Computed values

| compound | symmetry | case | functional | remark | result |
|---|---|---|---|---|---|
| WTe2 | - | Bi substituting for W in a sheet, under -0.75% of biaxial strain in its plane, 14.3% Bi | WC | doubtful | net magnetic moment of the simulation cell (spin only) 0.131 μB; maximum local spin moment 0.007 μB |
| As1 Ga3 P2 | I-4m2, tetragonal | V_Ga⁰ defect (next to 4 P), supercell size: 30 atoms | PBEsol0 | doubtful | net magnetic moment of the simulation cell (spin only) 0.249 μB; maximum local spin moment 0.019 μB |
| Cd4 Se1 Te3 | P3m1, trigonal | Bi_Te defect (site 1 of 3), substituted fraction x = 1/12 | PBE | doubtful: the moment doesn't fit the electron count, so bands are partly filled on this k-mesh | net magnetic moment of the simulation cell (spin only) 0.556 μB; maximum local spin moment 0.116 μB |
| Al2 Ga3 In1 N6 | P3m1, trigonal | V_N⁰ defect (site 1 of 6), supercell size: 36 atoms | PBEsol | doubtful | net magnetic moment of the simulation cell (spin only) 0.006 μB; maximum local spin moment 0.001 μB |
| Fe1 Li2 Mn1 O8 V2 | C2/m, monoclinic | Vac_O⁰ defect (next to 1 Fe, 1 Li and 1 V), supercell size: 42 atoms | PBEsol | - | net magnetic moment of the simulation cell (spin only) 27 μB; maximum local spin moment 3.792 μB |
| Cs2Rb2Cl3Br | Pmm2 | Te substituting for Cl (next to 4 Br, 2 Cl, 4 Cs and 4 Rb), under +0.8% of biaxial strain in the (100) plane ({110} on the underlying tetragonal axes), 16.7% Te | PBE+D4 | - | net magnetic moment of the simulation cell (spin only) 1 μB; maximum local spin moment 0.880 μB |
| aluminium arsenide (AlAs) | - | V_Al⁰ defect, supercell size: 32 atoms | PBE+D3(BJ) | doubtful: the moment doesn't fit the electron count, so bands are partly filled on this k-mesh | net magnetic moment of the simulation cell (spin only) 1.889 μB; maximum local spin moment 0.359 μB |
| anhydrous lithium hydroxide (LiOH) | - | V_H⁰ defect in a sheet, supercell size: 24 atoms | PBE | - | net magnetic moment of the simulation cell (spin only) 1 μB; maximum local spin moment 0.683 μB |
| Al3 As2 Sb1 | P3m1, trigonal | V_Sb⁰ defect (site 2 of 2), supercell size: 36 atoms | r2SCAN | doubtful: the moment doesn't fit the electron count, so bands are partly filled on this k-mesh | net magnetic moment of the simulation cell (spin only) 0.896 μB; maximum local spin moment 0.069 μB |
| stannic sulfide (SnS2) | I41/amd, tetragonal | As_S defect, substituted fraction x = 1/16 | PBEsol | doubtful | net magnetic moment of the simulation cell (spin only) 0.332 μB; maximum local spin moment 0.080 μB |
| cadmium diiodide (CdI2) | - | Al_Cd defect in a sheet, biaxial strain ε∥ = +2.25%, Al doping level 14.3% | PBE | doubtful | net magnetic moment of the simulation cell (spin only) 0.999 μB |
| As1 Br1 Cr1 Li1 | P3m1, trigonal | V_Cr⁰ defect, supercell size: 36 atoms | PBE | - | net magnetic moment of the simulation cell (spin only) 21 μB; maximum local spin moment 2.897 μB |